GaBNSb (space group P6̄m2)
functional: DFT (LDA)
cell volume per atom: 18.9 Å^3/atom